DFT results

Hf3Fe4Sn (R-3m) by r²SCAN → formation energy -0.08 eV atom⁻¹
hexagonal Hf2N6W3Zr (P-62m, #189) by r²SCAN → formation energy -1.06 eV atom⁻¹
ScRuCuSn (F-43m) by RPA@r2SCAN → formation energy -0.38 eV atom⁻¹
ZrScC4 (P6/mmm) by GGA-PBEsol → formation energy 0.47 eV atom⁻¹